Calculated properties

## bismuth copper fluoride BiCuF₆ in #163
r²SCAN results
crystal density: 5.66 g/cc
E_hull (compound itself excluded from the hull): 38 meV/atom
cohesive energy: 3.53 eV atom⁻¹

## CoFeO(PO₄) in #62
r²SCAN+U results
crystal density: 4.27 g/cc
E_hull (compound itself excluded from the hull): -10 meV/atom

## magnesium indium telluride in #166
r²SCAN+rVV10 results
crystal density: 5.34 g/cc
E_hull (compound itself excluded from the hull): 9 meV/atom
cohesive energy: 3.04 eV atom⁻¹
lab value: MgIn2Te4 (β-Cu2HgI4 type, I-42m): density 5.39 g/cm³

## YSc₂Hf₆ intermetallic in #12, non-spin-polarized
r²SCAN results
crystal density: 9.77 g/cc
cohesive energy: 5.54 eV atom⁻¹
DOS at the Fermi level: 0.848 per eV per atom

## strontium iodide in #62
vdW-DF3-opt2 results
crystal density: 4.54 g/cc
E_hull (compound itself excluded from the hull): -619 meV/atom
lab value: SrI2 (Pbca): density 4.42 g/cm³

## ZrICl in #11
r²SCAN+rVV10 results
crystal density: 5.18 g/cc
cohesive energy: 4.38 eV atom⁻¹

## bct5 silicon
GGA-PBE results
crystal density: 2.65 g/cc
E_hull (compound itself excluded from the hull): 286 meV/atom
cohesive energy: 4.27 eV atom⁻¹
DOS at the Fermi level: 0.32 per eV per atom
lab value: Si (Fd-3m): cohesive energy 446 kJ/mol (enthalpy of atomisation at 298 K); Si (amorphous): density 2.3 g/cm³ (298 K)

## potassium lithium bromide KLi₂Br₃ in #115
r²SCAN+rVV10 results
crystal density: 3.07 g/cc
E_hull (compound itself excluded from the hull): 24 meV/atom
cohesive energy: 3.23 eV atom⁻¹